First-principles data

reaction TiCpCl3(g) + 7/4 Si2H6(g) → TiSi2(s) + CpH(g) + 3/2 SiCl2(g) + 19/4 H2(g) | RPBE//rev-vdW-DF2 (remark: this method missed its lab check, putting depositions too far uphill) | reaction energy (electronic) 2.51 eV | free energy change of the reaction at 200 °C, 1 bar of each gas -0.21 eV | free energy change of the reaction at 300 °C, 1 bar of each gas -0.73 eV | free energy change of the reaction at 400 °C, 1 bar of each gas -1.25 eV
monoclinic ZrO2 (P21/c), Cl on O's site next to Si on Zr's site, charge -1, on the O site with 3 Zr at 2.05 to 2.16 Å, atom: Cl with 4 Zr at 2.55 to 3.13 Å, 1 Si at 2.68 Å and 9 O at 2.78 to 3.09 Å, part of the defect | HSE06 ΔSCF on r²SCAN geometries (remark: such values missed their lab check, which had only other elements) | Cl 2p core-level binding energy shift relative to substitutional Cl on the O site in charge state +1 -1.27 eV
o-HfO2(100) on a-SiO2, Hf atom (bonded to 1 H at 1.95 Å and 7 O at 2.02 to 2.35 Å; bonded to the added H; 1.0 Å into the orthorhombic HfO2 from the interface) at interstitial H (charge -1; 1.1 Å into the orthorhombic HfO2 from the interface) in a stack | PBEsol ΔSCF on HSE06 geometries (remark: atoms' shifts narrowly missed their lab check; one small model of the interface; the frozen core made Hf's shifts 21% too large in test molecules) | ΔBE Hf 4f vs. the mean reference line in pristine orthorhombic HfO2 -0.53 eV | initial-state (ground-state) contribution to the Hf 4f CLS vs. the mean line in pristine orthorhombic HfO2 -0.55 eV | screening part of the Hf 4f XPS chemical shift, measured from the mean line position within the orthorhombic HfO2 with the defect absent 0.02 eV
interstitially incorporated O close to where the Al2O3 film meets the 4H-SiC(0001) substrate, 5.0 Å into 4H-SiC from interface 2, C face (000-1) of 4H-SiC against Al2O3, bonded to 1 C + 2 Si at charge +2 and to 3 Si at charge -2 | HSE06 (remark: one site in one model; involves a charge that breaks a bond of the interface's own; this method missed its lab check; includes rebonding) | ε_vert(-1 → 0) − E_VBM of 4H-SiC -0.05 eV | E(q = 0, geometry of q = -1) − E(q = 0, relaxed geometry) 2.59 eV | mass-weighted atomic displacement on charge capture or emission, ΔQ (0/-1) 14.1 amu^½ Å
polar orthorhombic (Pca21) ZrO2 with Gd on 12.5% of the cation sites and compensating vacancies on 3.12% of the O sites, clamped to the polar phase's (001) plane at +2% biaxial strain, in its own lowest orientation, one quasi-random Zr28Gd4O62 cell | PBEsol (remark: not checked against measurements) | shortest cell edge in the pseudocubic setting 5.041 Å | intermediate pseudo-cubic cell parameter 5.201 Å | longest pseudocubic axis 5.384 Å
a 6-atom Zn cluster on bare Ge(100), with buckled dimers (p(2×2)), lowest flat-lying form | r²SCAN+rVV10 | minimum Zn–Zn distance within the cluster 2.43 Å | shortest bond length to surface Ge 2.42 Å | total Bader charge of the cluster 1.17 e | net spin magnetisation of the cluster by Hirshfeld partitioning 0.0 Bohr magnetons | cluster/support interaction energy with the isolated cluster kept at its adsorbed geometry (positive for attraction) 8.55 eV
c-boron nitride, Cu-on-B substitution, charge +1, spin 3/2, about Td symmetry, nucleus: B with 4 N at 1.55 to 1.57 Å, 4.44 Å from the atom with the most spin, mean of 12 alike | HSE06 | nuclear quadrupole coupling constant of ¹¹B -0.14 MHz | spin density integrated over the atom's Voronoi cell -0.002 electrons | Np↑ − Np↓ in the atom's PAW sphere -0.001 electrons
initially clean Mo(100) surface with F at a coverage of 5.1 × 10¹⁴ cm⁻², recoil ejection of MoF from the surface, collective kick of the MoF unit (shared ligands in) along the surface normal, outward, 9 Mo–Mo and 1 F–Mo bonds to the surface, Mo at −1.48 Å relative to the highest atom, 0.79 nm² cell, 0 K, one 7.331 eV trajectory | r²SCAN molecular dynamics | pull-back force on MoF at 186.34 fs 0.51 eV/Å | pull-back force on MoF at 238.65 fs 0.27 eV/Å
amorphous In-Ga-Zn oxide (In:Ga:Zn = 1:3:2), O atom (bonded to 3 Ga and 1 Zn; to 2 Ga and 1 Zn without the defect; 3.77 Å from the defect) at interstitial H (charge +1; as a hydroxyl; nearest metals Ga at 2.4 Å, Zn at 2.6 Å, In at 3.0 Å, Ga at 3.1 Å and Zn at 3.3 Å) | LAK on r²SCAN geometries (remark: such values missed their lab check; a learned potential made the glass) | ¹⁷O C_Q 2.78 MHz
surface reaction AlCl3(ads) → AlCl2(ads) + Cl(ads) on Al/Rh-terminated RhAl(110) with 15.8 Rh adatoms per nm², surface cell area 1.01 nm² | RPBE//rev-vdW-DF2 (remark: an adsorbed state may be short-lived) | activation barrier relative to the adsorbed reactant 0.09 eV
α-cristobalite SiO2(101) with 4.9 single silanols per nm², reaction O-Si(NMe2)3* + NH3 → O-Si(NH2)(NMe2)2* + HNMe2 (co-reactant's ligand exchange; following O-H* + Si(NMe2)4 → O-Si(NMe2)3* + HNMe2; the grafted Si is bonded to one O of the surface), 1.63 nm² cell | transition-state theory on HSE06-D3(BJ)//r²SCAN+rVV10 with a ωB97M-V cluster correction (remark: r2SCAN+rVV10 missed its lab check on barriers; a higher saddle may lie on the way) | log10 surface reaction rate constant (s⁻¹, from the adsorbed state, 300 °C) -3.4 | log10 surface reaction rate constant (s⁻¹, from the adsorbed state, 400 °C) -1.4
gas-phase ion-pair formation e⁻ + YCl3(py) → YCl2(py)⁺ (rearranged) + Cl⁻ + e⁻, py: pyridine | PBE0-D3(BJ)//ωB97X-D3(BJ) (remark: not checked against measurements) | Eth (thermochemical, 0 K) 7.26 eV